With DFT (PBEsol), we obtain for Sc6Ga2N in Fm-3m, #225 a VRH Poisson's ratio of 0.221, a vL (polycrystal) of 6.190 km s⁻¹, a vt (polycrystal) of 3.706 km s⁻¹ and a Debye temperature from elastic constants of 463.6 K. With HSE06 hybrid DFT, we obtain for Cr3ReFe2Al2 in Fmmm a formation energy from the elements of 0.62 eV atom⁻¹. With DFT (PBEsol), we obtain for Hg4SSe2Te in Pmm2, #25 a compression modulus of 51 GPa. Calculations on HfPtAu2 in P4/mmm with SevenNet-0 (machine-learned potential) yield a volume of 17.6 Å³ per atom. Calculations on La2CuAl3 in Cm, #8 with HSE12s yield a volume of 23.1 Å³ per atom. With DFT-LDA, we obtain for Ir2Rh2Cu in Cm, #8 (at 5 gigapascals) a N(E) within ~0.2 eV of EF of 0.925 states/eV per atom. With SevenNet-l3i5 (machine-learned potential), we obtain for MgNbCuNi in F-43m, #216 (remark: without LO-TO splitting) a highest optical phonon frequency at Γ of 309 cm^-1. With PBEsol+U, we obtain for Cu2S in P43212 a theoretical E_gap of 1.00 eV. In the lab, Cu2S (chalcocite, P21/c) shows a band gap of 1.2 eV (direct). Calculations on Sn3S2Te4 in P3m1, #156 with DFT-LDA yield a volume of 26.4 Å³ per atom. Calculations on Zr2Pt2GaAs in I-42d (on the lattice of Zr2Pt2GaSb) with HISS yield a theoretical E_gap of 1.42 eV. With DFT-LDA, we obtain for MnIrPtAl in F-43m a formation energy from the elements of -0.54 eV atom⁻¹. Calculations on TiTa3N4 in P-6m2, #187 (constrained to the TiMo3N4 lattice) with DFT-LDA yield a theoretical E_gap of 0.00 eV. With r2SCAN meta-GGA, we obtain for SrAg5 in P6/mmm, #191 ((11-20)-plane biaxial strain: -3%) (remark: without LO-TO splitting) a highest optical phonon frequency at Γ of 199 cm^-1. With AM05, we obtain for Fe2Co in I4/mmm, #139 a N(E) within ~0.2 eV of EF of 0.574 states/eV per atom, a Fermi velocity averaged over the Fermi surface of 4.354 10⁵ m/s, a spin polarisation in the vicinity of the Fermi level of -49.41 % and a highest spin magnetic moment among all atomic sites of 2.565 Bohr magnetons. With SCAN+rVV10, we obtain for BeLi2Br4 in I-42m a formation energy from the elements of -1.65 eV atom⁻¹. Calculations on Al3BN3P in P3m1 with PBEsol+D3(BJ)-ATM (remark: without LO-TO splitting) yield a highest optical phonon frequency at Γ of 924 cm^-1. With BEEF-vdW, we obtain for HfSnSi2CGe3 in Cm a N(E) within ~0.2 eV of EF of 0.205 states/eV per atom. With PET-OMAD-S+D3(BJ) (machine-learned potential), we obtain for AlS in P63/mmc, #194 (at 6 gigapascals) a volume of 18.3 Å³ per atom. Calculations on TiRuFeGe in F-43m (+3% uniaxial strain along [001]) with HSE06 hybrid DFT yield a volume of 13.0 Å³ per atom. With DSH+SOC, we obtain for Ba2Lu2O5 in P4/mmm (+3% biaxial strain in the (001) plane) a theoretical E_gap of 4.70 eV. With r2SCAN meta-GGA, we obtain for CoPd3Si8 in Pm-3m, #221 a volume of 14.9 Å³ per atom. Calculations on ScNi4Cd in F-43m, #216 with HSE06 hybrid DFT yield a theoretical E_gap of 0.00 eV. With HISS, we obtain for Zr3Ru2NiGa3 in P-62m, #189 a volume of 16.2 Å³ per atom. Calculations on HfIr2Cu in P4/mmm, #123 with rev-vdW-DF2 yield a N(E) within ~0.2 eV of EF of 0.823 states/eV per atom and a Fermi velocity averaged over the Fermi surface of 3.058 10⁵ m/s.